Simulation summary

We ran r2SCAN on orthorhombic Ga4Mg in Imma, #74 and found that its incompressibility is 58 GPa.